{"formula": "zincblende indium antimonide", "case": "iron interstitial", "xc": "r2SCAN+rVV10", "distance from the Fe atom to its nearest neighbour, Sb (charge +2) [Å]": 2.75, "distance from the Fe atom to its nearest neighbour, Sb (charge +1) [Å]": 2.67}